| Compound | Symmetry | Case | observed | Theory | Theoretical energy gap [eV] |
|---|---|---|---|---|---|
| ordered Hf0.8Zr0.2N | I4/mmm | - | - | LAK | 0.00 |
| ZrCu2CaS4 | Pc | +3.6% biaxial strain in the (100) plane, other dimensions held | - | DFT (PBEsol) | 0.74 |
| tetragonal bismuthyl iodide | - | +1.6% biaxial strain in the (001) plane | unstrained BiOI (P4/nmm): band gap = 1.8 eV | WC | 1.38 |
| ordered Sn0.5Si0.5O2 | Pmn21 | +1.5% biaxial strain in the (100) plane, other dimensions held | - | HSE06@PBE | 3.53 |